DFT results

| compound | symmetry | method | remark | result |
|---|---|---|---|---|
| Ca4Co4BC3 | I4mm | SevenNet-0 (machine-learned potential) | - | shear modulus (Hill average) 18.82 GPa; Young's modulus (Hill average) 49.03 GPa; highest zone-centre vibration of the computed cell 531.7 cm⁻¹; energy of mixing from CaCoC and CaCoB in the P4/nmm structure -0.868 meV/atom; Poisson's ratio (Hill average) 0.302 |
| Au5Ag4Al | P4/mmm | EAM (force field) | doubtful: it relaxed to a cell whose proportions differ from the given one's by over 8% | shear modulus (Hill average) 32.63 GPa; Young's modulus (Hill average) 90.43 GPa; elastic constant C11 200.2 GPa; elastic constant C12 95.00 GPa; elastic constant C13 116.2 GPa; elastic constant C33 142.1 GPa |
| NbV3O10 | P1 | PET-OMAD-S (machine-learned potential) | - | shear modulus (Hill average) 39.11 GPa; Young's modulus (Hill average) 101.5 GPa; highest zone-centre vibration of the computed cell 1034 cm⁻¹; Poisson's ratio (Hill average) 0.298; longitudinal speed of sound in a polycrystal 5.953 km/s; transverse speed of sound in a polycrystal 3.195 km/s |
| Ca6NiSb2 | P-62m | SevenNet-l3i5 (machine-learned potential) | - | shear modulus (Hill average) 14.42 GPa; Young's modulus (Hill average) 37.56 GPa; elastic constant C11 50.40 GPa; elastic constant C12 20.50 GPa; elastic constant C13 23.87 GPa; elastic constant C33 47.52 GPa |